When MgTaF6 [P-1] is calculated with r2SCAN meta-GGA, the density of states effective mass for electrons is 21 m_0, the effective density of states in the conduction band at 300 K is 2.4e+21 cm^-3, the E(next same-spin CB) − E(lowest CB) is 0.00 eV, the energy distance to the bottom of the conduction band of opposite spin is 0.37 eV, the hole effective mass m_h* is 20 m_0 and the density of states effective mass of holes is 10 m_0.

We ran r²SCAN+rVV10 on AuC₃NH₅Cl [P2₁/m, no. 11] and found that its density of states effective mass for electrons is 5.0 m_0, its effective density of states in the conduction band at 300 K is 2.8e+20 cm^-3, its ΔE to next CB is 0.36 eV, its hole effective mass m_h* is 2.9 m_0, its density of states effective mass of holes is 4.6 m_0 and its effective valence band density of states (300 K) is 2.4e+20 cm^-3.

We ran r²SCAN+rVV10 on Ti3TeS8 [R-3m] and found that its density of states effective mass for electrons is 1.3 m_0, its effective density of states in the conduction band at 300 K is 3.7e+19 cm^-3, its ΔE to next CB is 0.00 eV, its hole effective mass m_h* is 1.2 m_0, its density of states effective mass of holes is 6.3 m_0 and its effective valence band density of states (300 K) is 3.9e+20 cm^-3.

When NaTl₂AsF₆ [Fm3̄m, no. 225] is calculated with r2SCAN meta-GGA, the density of states effective mass for electrons is 6.5 m_0, the effective density of states in the conduction band at 300 K is 4.2e+20 cm^-3, the ΔE to next CB is 0.39 eV, the hole effective mass m_h* is 9.9 m_0, the density of states effective mass of holes is 22 m_0 and the effective valence band density of states (300 K) is 2.7e+21 cm^-3.

We ran r²SCAN+rVV10 on Li₂AgReCl₈ [P2/m, no. 10] and found that its density of states effective mass for electrons is 1.6 m_0, its effective density of states in the conduction band at 300 K is 5e+19 cm^-3, its E(next same-spin CB) − E(lowest CB) is 1.17 eV, its hole effective mass m_h* is 1.8 m_0, its density of states effective mass of holes is 2.0 m_0 and its effective valence band density of states (300 K) is 7e+19 cm^-3.

We ran r²SCAN+rVV10 on C18H17BrOTi [P-1] and found that its density of states effective mass for electrons is 9.6 m_0, its effective density of states in the conduction band at 300 K is 7.5e+20 cm^-3, its ΔE to next CB is 0.00 eV, its hole effective mass m_h* is 30 m_0, its density of states effective mass of holes is 13 m_0 and its effective valence band density of states (300 K) is 1.1e+21 cm^-3.

When Nb₃Cl₇ [Cmce, no. 64] is calculated with r2SCAN meta-GGA, the density of states effective mass for electrons is 16 m_0, the effective density of states in the conduction band at 300 K is 1.6e+21 cm^-3, the ΔE to next CB is 0.00 eV, the hole effective mass m_h* is 15 m_0, the density of states effective mass of holes is 13 m_0 and the effective valence band density of states (300 K) is 1.2e+21 cm^-3.

When NiGaAlO4 [Imma] is calculated with r²SCAN+U, the density of states effective mass for electrons is 0.35 m_0, the effective density of states in the conduction band at 300 K is 5.1e+18 cm^-3, the E(next same-spin CB) − E(lowest CB) is 1.14 eV, the hole effective mass m_h* is 2.4 m_0, the density of states effective mass of holes is 5.1 m_0 and the effective valence band density of states (300 K) is 2.9e+20 cm^-3.

When NaBiB₂O₅ [C2, no. 5] is calculated with r2SCAN meta-GGA, the density of states effective mass for electrons is 1.7 m_0, the effective density of states in the conduction band at 300 K is 5.4e+19 cm^-3, the ΔE to next CB is 0.99 eV, the hole effective mass m_h* is 4.5 m_0, the density of states effective mass of holes is 6.3 m_0 and the effective valence band density of states (300 K) is 3.9e+20 cm^-3.

When La₃CoSiS₇ [P6₃, no. 173] is calculated with r2SCAN meta-GGA, the density of states effective mass for electrons is 1.5 m_0, the effective density of states in the conduction band at 300 K is 4.8e+19 cm^-3, the E(next same-spin CB) − E(lowest CB) is 0.50 eV, the hole effective mass m_h* is 4.3 m_0, the density of states effective mass of holes is 7.6 m_0 and the effective valence band density of states (300 K) is 5.3e+20 cm^-3.

When Na₂SrCeO₄ [P2/m, no. 10] is calculated with r2SCAN meta-GGA, the density of states effective mass for electrons is 20 m_0, the effective density of states in the conduction band at 300 K is 2.3e+21 cm^-3, the ΔE to next CB is 0.14 eV, the hole effective mass m_h* is 3.5 m_0, the density of states effective mass of holes is 4.9 m_0 and the effective valence band density of states (300 K) is 2.7e+20 cm^-3.

We ran r2SCAN meta-GGA on FePa₂S₆ [P2₁/c, no. 14] and found that its density of states effective mass for electrons is 8.2 m_0, its effective density of states in the conduction band at 300 K is 5.9e+20 cm^-3, its E(next same-spin CB) − E(lowest CB) is 0.05 eV, its hole effective mass m_h* is 1.4 m_0, its density of states effective mass of holes is 2.6 m_0 and its effective valence band density of states (300 K) is 1.1e+20 cm^-3.

When GaPO₄·H₂O [C2/c, no. 15] is calculated with r2SCAN meta-GGA, the density of states effective mass for electrons is 0.49 m_0, the effective density of states in the conduction band at 300 K is 8.7e+18 cm^-3, the ΔE to next CB is 1.87 eV, the hole effective mass m_h* is 2.9 m_0, the density of states effective mass of holes is 2.7 m_0 and the effective valence band density of states (300 K) is 1.1e+20 cm^-3.

We ran r2SCAN meta-GGA on V₂Ir₂GeSi [Pm, no. 6] and found that its density of states effective mass for electrons is 0.79 m_0, its effective density of states in the conduction band at 300 K is 1.8e+19 cm^-3, its ΔE to next CB is 0.01 eV, its hole effective mass m_h* is 0.96 m_0, its density of states effective mass of holes is 2.0 m_0 and its effective valence band density of states (300 K) is 7.1e+19 cm^-3.

When Ag₇NbS₆ [Pc, no. 7] is calculated with r2SCAN meta-GGA, the density of states effective mass for electrons is 0.30 m_0, the effective density of states in the conduction band at 300 K is 4.1e+18 cm^-3, the ΔE to next CB is 0.42 eV, the hole effective mass m_h* is 2.8 m_0, the density of states effective mass of holes is 3.2 m_0 and the effective valence band density of states (300 K) is 1.4e+20 cm^-3.

We ran r²SCAN+rVV10 on FrCu₃SeS [P3m1, no. 156] and found that its density of states effective mass for electrons is 1.3 m_0, its effective density of states in the conduction band at 300 K is 3.6e+19 cm^-3, its ΔE to next CB is 0.51 eV, its hole effective mass m_h* is 0.94 m_0, its density of states effective mass of holes is 1.6 m_0 and its effective valence band density of states (300 K) is 5.1e+19 cm^-3.

When LiVMoO₆ [Cm, no. 8] is calculated with r2SCAN meta-GGA, the density of states effective mass for electrons is 14 m_0, the effective density of states in the conduction band at 300 K is 1.4e+21 cm^-3, the ΔE to next CB is 0.18 eV, the hole effective mass m_h* is 3.1 m_0, the density of states effective mass of holes is 5.3 m_0 and the effective valence band density of states (300 K) is 3.1e+20 cm^-3.

When Cs2KTiBr6 [Immm] is calculated with r²SCAN+U+rVV10, the density of states effective mass for electrons is 2.2 m_0, the effective density of states in the conduction band at 300 K is 8.3e+19 cm^-3, the E(next same-spin CB) − E(lowest CB) is 0.05 eV, the energy distance to the bottom of the conduction band of opposite spin is 0.66 eV, the hole effective mass m_h* is 5.1 m_0 and the density of states effective mass of holes is 2.7 m_0.

We ran r²SCAN+U+rVV10 on Mg2MnI6 [P-31m] and found that its density of states effective mass for electrons is 2.0 m_0, its effective density of states in the conduction band at 300 K is 6.9e+19 cm^-3, its E(next same-spin CB) − E(lowest CB) is 0.12 eV, its hole effective mass m_h* is 2.7 m_0, its density of states effective mass of holes is 6.8 m_0 and its effective valence band density of states (300 K) is 4.4e+20 cm^-3.

We ran r2SCAN meta-GGA on BaMg₂N₂ [P3̄m1, no. 164] and found that its density of states effective mass for electrons is 1.4 m_0, its effective density of states in the conduction band at 300 K is 4.2e+19 cm^-3, its ΔE to next CB is 3.43 eV, its hole effective mass m_h* is 1.0 m_0, its density of states effective mass of holes is 1.5 m_0 and its effective valence band density of states (300 K) is 4.7e+19 cm^-3.

When BaV2MoO8 [C2/m] is calculated with r²SCAN+U, the density of states effective mass for electrons is 11 m_0, the effective density of states in the conduction band at 300 K is 9.2e+20 cm^-3, the E(next same-spin CB) − E(lowest CB) is 0.62 eV, the hole effective mass m_h* is 4.6 m_0, the density of states effective mass of holes is 11 m_0 and the effective valence band density of states (300 K) is 8.8e+20 cm^-3.

We ran r²SCAN+U on NaLiFe₂Si₄O₁₂ [C2, no. 5] and found that its density of states effective mass for electrons is 22 m_0, its effective density of states in the conduction band at 300 K is 2.6e+21 cm^-3, its E(next same-spin CB) − E(lowest CB) is 0.00 eV, its hole effective mass m_h* is 3.6 m_0, its density of states effective mass of holes is 4.3 m_0 and its effective valence band density of states (300 K) is 2.3e+20 cm^-3.

When Fr₃PdF₅ [P4/mbm, no. 127] is calculated with r2SCAN meta-GGA, the density of states effective mass for electrons is 35 m_0, the effective density of states in the conduction band at 300 K is 5.2e+21 cm^-3, the ΔE to next CB is 0.00 eV, the density of states effective mass of holes is 39 m_0, the effective valence band density of states (300 K) is 6e+21 cm^-3 and the energy spacing of the two uppermost valence bands is 0.00 eV.

When CH₈BN [Pnma, no. 62] is calculated with r²SCAN+rVV10, the density of states effective mass for electrons is 1.2 m_0, the effective density of states in the conduction band at 300 K is 3.3e+19 cm^-3, the ΔE to next CB is 0.00 eV, the hole effective mass m_h* is 2.7 m_0, the density of states effective mass of holes is 5.5 m_0 and the effective valence band density of states (300 K) is 3.2e+20 cm^-3.

When RbCaVF₆ [Imma, no. 74] is calculated with r²SCAN+U, the density of states effective mass for electrons is 17 m_0, the effective density of states in the conduction band at 300 K is 1.7e+21 cm^-3, the E(next same-spin CB) − E(lowest CB) is 0.00 eV, the energy distance to the bottom of the conduction band of opposite spin is 1.23 eV, the hole effective mass m_h* is 7.2 m_0 and the density of states effective mass of holes is 4.9 m_0.

We ran r²SCAN+rVV10 on C₂₂H₁₉NOSe [P1, no. 1] and found that its density of states effective mass for electrons is 7.4 m_0, its effective density of states in the conduction band at 300 K is 5e+20 cm^-3, its ΔE to next CB is 0.59 eV, its hole effective mass m_h* is 14 m_0, its density of states effective mass of holes is 9.7 m_0 and its effective valence band density of states (300 K) is 7.6e+20 cm^-3.

We ran r2SCAN meta-GGA on CoGa₂IO₈ [Cmmm, no. 65] and found that its density of states effective mass for electrons is 0.50 m_0, its effective density of states in the conduction band at 300 K is 8.8e+18 cm^-3, its ΔE to next CB is 0.94 eV, its hole effective mass m_h* is 4.0 m_0, its density of states effective mass of holes is 7.5 m_0 and its effective valence band density of states (300 K) is 5.2e+20 cm^-3.

We ran r2SCAN meta-GGA on SrGeO₃ [C2/c, no. 15] and found that its density of states effective mass for electrons is 0.43 m_0, its effective density of states in the conduction band at 300 K is 7e+18 cm^-3, its ΔE to next CB is 1.49 eV, its hole effective mass m_h* is 4.1 m_0, its density of states effective mass of holes is 4.6 m_0 and its effective valence band density of states (300 K) is 2.5e+20 cm^-3.

When RbAmI6 [P-1] is calculated with r²SCAN+rVV10, the density of states effective mass for electrons is 2.9 m_0, the effective density of states in the conduction band at 300 K is 1.3e+20 cm^-3, the E(next same-spin CB) − E(lowest CB) is 1.15 eV, the energy distance to the bottom of the conduction band of opposite spin is 1.17 eV, the hole effective mass m_h* is 1.2 m_0 and the density of states effective mass of holes is 1.6 m_0.

When TlCeCr₂O₈ [C2/m, no. 12] is calculated with r²SCAN+U, the density of states effective mass for electrons is 2.2 m_0, the effective density of states in the conduction band at 300 K is 8e+19 cm^-3, the E(next same-spin CB) − E(lowest CB) is 0.08 eV, the energy distance to the bottom of the conduction band of opposite spin is 0.02 eV, the density of states effective mass of holes is 29 m_0 and the effective valence band density of states (300 K) is 4e+21 cm^-3.

When Sr₄BiSe₂I [P2/m, no. 10] is calculated with r²SCAN+rVV10, the density of states effective mass for electrons is 0.46 m_0, the effective density of states in the conduction band at 300 K is 7.9e+18 cm^-3, the ΔE to next CB is 0.01 eV, the hole effective mass m_h* is 0.39 m_0, the density of states effective mass of holes is 0.71 m_0 and the effective valence band density of states (300 K) is 1.5e+19 cm^-3.

We ran r²SCAN+rVV10 on Cs2HgSiTe4 [I-42m] and found that its density of states effective mass for electrons is 0.39 m_0, its effective density of states in the conduction band at 300 K is 6.2e+18 cm^-3, its ΔE to next CB is 1.70 eV, its hole effective mass m_h* is 0.91 m_0, its density of states effective mass of holes is 1.5 m_0 and its effective valence band density of states (300 K) is 4.6e+19 cm^-3.